CdI2-type MgI2, +1.2% biaxial strain in the (0001) plane by PBE+D3(BJ) -> direction-averaged hole mass mh (harmonic mean) 0.608 m₀, energy relative to the unstrained structure 1.671 meV/atom, avg. in-plane stress (+ = tension) 0.676 GPa
Mo4GaSe8 in F-43m by PBE -> E_form -0.59 eV per atom
MoSSe, sheet by HSE06@PBE -> calculated Eg 2.29 eV
Hg4SSeTe2 in P3m1 by PBE -> frequency of the lowest Γ-point optical mode (negative values denote imaginary frequencies) 14.95 cm⁻¹
NbReS2Se2 in P3m1 by PBE+D3(BJ) -> net magnetization 0.03 μ_B/atom
Cs4HfTiCl12 in R-3m by PBEsol (remark: doubtful) -> electron effective mass m* 4.20 m₀
K2TaNbO6 in P4/mmm by PET-MAD-S 1.6 (machine-learned potential) -> frequency of the lowest Γ-point optical mode (negative values denote imaginary frequencies) -186.5 cm⁻¹
gamma-WO3, -0.8% biaxial strain in the (001) plane by PBEsol -> calculated minimum vertical band gap 1.403 eV [measured: unstrained WO3 (P21/c): smallest direct gap = 3.5 eV (direct optical gap, photoelectrochemical)]